Relaxed structures from a DFT study of SiH3(NiPr2) adsorbed on bare In0.5Ga0.5As(110)

They can include metastable forms and reference structures, such as a clean host or a free molecule. Learned potentials proposed many of the starting structures, and made any amorphous part.

A slab (As30C6Ga15H17In15NSi), relaxed in r2SCAN+rVV10 with the first 24 atoms held:
85
Lattice="10.1604 0 0 -0.0606 14.3474 0 0 0 30" pbc="T T F"
As 9.29 2.441 5
As 2.495 7.223 5.001
As 5.863 12.005 5.002
As 2.868 0.101 5.187
As 6.235 4.884 5.186
As 9.6 9.665 5.185
In 0.324 0.246 5.726
In 3.692 5.027 5.726
In 7.057 9.808 5.729
Ga 7.025 2.679 5.833
Ga 0.23 7.46 5.834
Ga 3.598 12.243 5.835
As 5.894 1.146 7.337
In 0.028 3.471 7.277
As 9.26 5.927 7.338
In 3.393 8.253 7.279
As 2.467 10.711 7.339
In 6.761 13.036 7.279
Ga 3.418 1.101 7.382
Ga 6.785 5.884 7.382
Ga -0.008 10.668 7.379
As 2.648 3.445 7.492
As 6.013 8.226 7.495
As 9.381 13.01 7.493
As 5.928 4.77 9.443
As 9.297 9.55 9.437
As 2.498 14.329 9.435
In 6.844 2.312 9.484
As 9.469 2.271 9.53
Ga 3.445 4.691 9.485
In 0.05 7.088 9.489
As 2.675 7.053 9.529
Ga 6.813 9.468 9.487
As 6.045 11.834 9.536
In 3.419 11.873 9.487
Ga 0.015 14.256 9.483
As 2.544 3.535 11.472
As 5.906 8.297 11.477
As 9.271 13.085 11.476
As 6.064 1.017 11.628
Ga 0.083 3.465 11.573
As 9.432 5.803 11.636
Ga 3.442 8.228 11.583
As 2.648 10.579 11.633
Ga 6.806 13.023 11.589
In 3.438 1.077 11.682
In 6.802 5.837 11.712
In 0.021 10.628 11.695
Ga 7.109 2.604 13.134
Ga 0.336 7.382 13.144
Ga 3.705 12.166 13.13
In 0.308 0.256 13.236
In 7.034 9.82 13.239
In 3.605 4.962 13.367
As 9.458 2.595 13.755
As 2.685 7.383 13.76
As 6.047 12.167 13.784
As 6.132 4.646 13.982
As 9.503 9.435 13.972
As 2.718 14.222 13.963
H 2.67 3.845 14.94
H 0.291 5.67 15.231
H 8.838 5.833 15.946
H 1.537 2.09 16.081
C 9.905 5.77 16.176
Si 2.349 3.295 16.346
H 9.894 3.67 16.488
H 2.963 6.569 16.529
H 0.051 6.705 16.652
H 3.679 2.985 16.917
C 0.04 4.555 17.056
H 4.096 5.388 17.209
N 1.483 4.391 17.314
C 3.298 6.096 17.453
H 8.317 4.606 18.099
H 3.734 6.866 18.091
C 2.14 5.402 18.165
C 9.381 4.573 18.342
H 1.388 6.166 18.38
H 9.573 3.676 18.933
H 9.605 5.447 18.958
H 3.348 4.023 19.315
C 2.588 4.789 19.489
H 1.748 4.322 20.004
H 3.02 5.55 20.143

A slab (As30C6Ga15H17In15NSi), relaxed in r2SCAN+rVV10 with the first 24 atoms held:
85
Lattice="10.1604 0 0 -0.0606 14.3474 0 0 0 30" pbc="T T F"
As 9.29 2.441 5
As 2.495 7.223 5.001
As 5.863 12.005 5.002
As 2.868 0.101 5.187
As 6.235 4.884 5.186
As 9.6 9.665 5.185
In 0.324 0.246 5.726
In 3.692 5.027 5.726
In 7.057 9.808 5.729
Ga 7.025 2.679 5.833
Ga 0.23 7.46 5.834
Ga 3.598 12.243 5.835
As 5.894 1.146 7.337
In 0.028 3.471 7.277
As 9.26 5.927 7.338
In 3.393 8.253 7.279
As 2.467 10.711 7.339
In 6.761 13.036 7.279
Ga 3.418 1.101 7.382
Ga 6.785 5.884 7.382
Ga -0.008 10.668 7.379
As 2.648 3.445 7.492
As 6.013 8.226 7.495
As 9.381 13.01 7.493
As 5.927 4.764 9.433
As 9.29 9.549 9.435
As 2.5 14.336 9.444
In 6.849 2.308 9.487
As 9.473 2.272 9.533
Ga 3.444 4.685 9.487
In 0.047 7.089 9.489
As 2.673 7.05 9.533
Ga 6.806 9.474 9.483
As 6.043 11.839 9.531
In 3.418 11.879 9.483
Ga 0.015 14.256 9.488
As 2.54 3.52 11.481
As 5.899 8.292 11.463
As 9.27 13.094 11.485
As 6.084 1.033 11.631
Ga 0.074 3.451 11.59
As 9.433 5.797 11.635
Ga 3.435 8.237 11.585
As 2.633 10.579 11.622
Ga 6.801 13.038 11.576
In 3.463 1.067 11.697
In 6.805 5.833 11.692
In 0.009 10.635 11.688
Ga 0.331 7.382 13.135
Ga 3.688 12.156 13.124
In 7.037 9.805 13.221
In 0.307 0.258 13.26
Ga 7.088 2.527 13.287
In 3.669 5.04 13.25
As 6.032 12.144 13.749
As 9.495 2.611 13.777
As 2.674 7.388 13.781
As 6.138 4.682 13.973
As 9.502 9.437 13.967
As 2.722 14.209 13.973
H 6.528 1.519 14.855
H 8.382 13.554 15.16
H 9.973 13.264 15.93
C 8.903 13.41 16.113
H 5.388 13.118 16.328
Si 6.65 1.841 16.369
H 7.561 3.003 16.412
H 9.144 1.143 16.528
H 8.523 12.48 16.542
H 5.271 2.176 16.781
C 8.737 0.259 17.037
N 7.303 0.54 17.243
H 4.477 14.329 17.242
C 5.177 13.495 17.33
H 4.677 12.708 17.899
C 6.46 13.919 18.034
H 7.085 13.027 18.14
H 0.343 14.324 18.144
C 9.499 0.106 18.349
H 9.102 13.579 18.91
H 9.373 0.99 18.975
C 6.221 0.119 19.428
H 5.588 1.006 19.352
H 7.136 0.399 19.95
H 5.63 13.724 20.029

A slab (As30C6Ga15H17In15NSi), relaxed in r2SCAN+rVV10 with the first 24 atoms held:
85
Lattice="10.1604 0 0 -0.0606 14.3474 0 0 0 30" pbc="T T F"
As 9.29 2.441 5
As 2.495 7.223 5.001
As 5.863 12.005 5.002
As 2.868 0.101 5.187
As 6.235 4.884 5.186
As 9.6 9.665 5.185
In 0.324 0.246 5.726
In 3.692 5.027 5.726
In 7.057 9.808 5.729
Ga 7.025 2.679 5.833
Ga 0.23 7.46 5.834
Ga 3.598 12.243 5.835
As 5.894 1.146 7.337
In 0.028 3.471 7.277
As 9.26 5.927 7.338
In 3.393 8.253 7.279
As 2.467 10.711 7.339
In 6.761 13.036 7.279
Ga 3.418 1.101 7.382
Ga 6.785 5.884 7.382
Ga -0.008 10.668 7.379
As 2.648 3.445 7.492
As 6.013 8.226 7.495
As 9.381 13.01 7.493
As 5.927 4.772 9.44
As 9.293 9.552 9.437
As 2.497 14.332 9.436
In 6.849 2.317 9.479
As 9.473 2.272 9.53
Ga 3.443 4.689 9.487
In 0.047 7.091 9.488
As 2.674 7.053 9.535
Ga 6.808 9.47 9.487
As 6.045 11.835 9.534
In 3.42 11.876 9.484
Ga 0.013 14.255 9.486
As 2.536 3.526 11.48
As 5.904 8.294 11.476
As 9.267 13.092 11.484
As 6.081 1.03 11.608
Ga 0.068 3.457 11.583
As 9.43 5.8 11.634
Ga 3.44 8.235 11.589
As 2.644 10.58 11.629
Ga 6.798 13.036 11.58
In 3.46 1.073 11.678
In 6.801 5.828 11.713
In 0.018 10.636 11.69
Ga 0.334 7.38 13.135
Ga 3.702 12.162 13.127
In 0.302 0.274 13.242
In 7.039 9.818 13.231
Ga 7.084 2.502 13.279
In 3.671 5.029 13.261
As 9.489 2.618 13.774
As 2.677 7.382 13.784
As 6.045 12.163 13.774
As 2.714 14.217 13.946
As 6.138 4.649 13.985
As 9.508 9.437 13.965
H 6.538 1.389 14.762
H 8.236 0.132 15.883
Si 7.185 1.14 16.15
H 4.261 13.204 16.228
H 3.865 1.712 16.347
H 7.723 2.472 16.5
H 5.059 3.011 16.517
H 6.637 12.973 16.926
C 4.398 2.332 17.07
C 4.538 12.923 17.244
N 6.114 0.562 17.33
H 4.534 11.834 17.316
H 3.675 2.952 17.604
C 5.921 13.464 17.593
H 3.768 13.299 17.923
C 5.195 1.469 18.045
H 4.486 0.833 18.581
H 6.626 3.008 18.587
C 6.306 13.125 19.031
C 5.929 2.324 19.076
H 6.256 12.047 19.192
H 7.32 13.463 19.252
H 5.219 2.925 19.648
H 5.624 13.597 19.743
H 6.493 1.7 19.768

A slab (As30C6Ga15H17In15NSi), relaxed in r2SCAN+rVV10 with the first 24 atoms held:
85
Lattice="10.1604 0 0 -0.0606 14.3474 0 0 0 30" pbc="T T F"
As 9.29 2.441 5
As 2.495 7.223 5.001
As 5.863 12.005 5.002
As 2.868 0.101 5.187
As 6.235 4.884 5.186
As 9.6 9.665 5.185
In 0.324 0.246 5.726
In 3.692 5.027 5.726
In 7.057 9.808 5.729
Ga 7.025 2.679 5.833
Ga 0.23 7.46 5.834
Ga 3.598 12.243 5.835
As 5.894 1.146 7.337
In 0.028 3.471 7.277
As 9.26 5.927 7.338
In 3.393 8.253 7.279
As 2.467 10.711 7.339
In 6.761 13.036 7.279
Ga 3.418 1.101 7.382
Ga 6.785 5.884 7.382
Ga -0.008 10.668 7.379
As 2.648 3.445 7.492
As 6.013 8.226 7.495
As 9.381 13.01 7.493
As 5.926 4.767 9.44
As 9.293 9.553 9.433
As 2.5 14.331 9.439
In 6.848 2.311 9.483
As 9.474 2.269 9.531
Ga 3.442 4.69 9.487
In 0.059 7.101 9.475
As 2.681 7.055 9.535
Ga 6.809 9.47 9.488
As 6.043 11.837 9.537
In 3.417 11.871 9.49
Ga 0.015 14.252 9.485
As 2.54 3.527 11.486
As 5.903 8.302 11.481
As 9.272 13.077 11.474
As 6.074 1.021 11.634
Ga 0.07 3.472 11.573
As 9.449 5.811 11.599
Ga 3.436 8.234 11.595
As 2.639 10.578 11.636
Ga 6.808 13.023 11.591
In 3.448 1.07 11.69
In 6.83 5.849 11.688
In 0.01 10.612 11.699
Ga 7.132 2.604 13.137
Ga 3.701 12.162 13.134
In 0.313 0.252 13.228
In 3.68 5.043 13.256
Ga 0.285 7.277 13.28
In 7.035 9.816 13.252
As 9.478 2.597 13.764
As 2.687 7.384 13.78
As 6.043 12.165 13.785
As 6.156 4.657 13.973
As 9.502 9.433 13.966
As 2.717 14.218 13.966
H 9.847 6.221 14.747
H 1.24 4.745 15.793
Si -0.004 5.493 16.082
H 8.955 4.658 16.279
H 1.214 8.869 16.335
H 7.73 6.92 16.701
H 8.588 8.469 16.733
H 2.238 6.678 16.879
C 1.588 8.65 17.336
N 0.242 6.546 17.389
C 8.186 7.669 17.357
H 2.609 9.03 17.407
C 1.57 7.149 17.611
H 7.392 8.081 17.984
H 0.98 9.2 18.057
C 9.286 7.047 18.214
H 8.282 5.154 18.55
H 9.699 7.838 18.845
C 2.103 6.821 19.002
C 8.734 5.96 19.132
H 3.111 7.222 19.124
H 2.137 5.742 19.16
H 9.528 5.533 19.745
H 7.965 6.367 19.791
H 1.477 7.263 19.781
